According to transition-state theory on rev-vdW-DF2//r2SCAN+rVV10, the reaction O-[C4H12NSi]* + HfI4 → O-HfI3* + [C4H12NSi]I at a full inhibitor layer of bis(dimethylamino)dimethylsilane (bound by SiMe2(NMe2)2 + H* → SiC4H12N* + C2H7N; 2.1 per nm²), less one molecule per cell, on OH-terminated amorphous SiO2 (4.1 OH nm⁻²) (1.45 nm² supercell, gas pressure 10 Pa) (remark: not checked against measurements; one patch of a glass that a learned potential made; the reference layer relaxed to a lower form; the slab has a lower form; with estimated vibrations) has a log10 of the net rate per site in s⁻¹, ignoring competing reactions (150 °C) of -13.8, a log10 of the net rate per site in s⁻¹, ignoring competing reactions (250 °C) of -11.5 and a log10 of the net rate per site in s⁻¹, ignoring competing reactions (350 °C) of -9.9.